Computed values

Crystal	Symmetry	Theory	B_0 [GPa]
SrCoN	P4/mmm	r²SCAN	91
K2NaTe2I	P63/mmc	r2SCAN+rVV10	15
cubic Nb7N8	Fm-3m	r²SCAN	291
orthorhombic lanthanum borate	Pmma	r²SCAN	112
monoclinic AlCr2Nb3O12	P2/c	r²SCAN	218
cubic WIrGa	F-43m	r²SCAN	232
TlIn3S3	Pnnm	r²SCAN	31
hexagonal Sc3Zr3FeInBi	P-6	GGA-PBEsol	86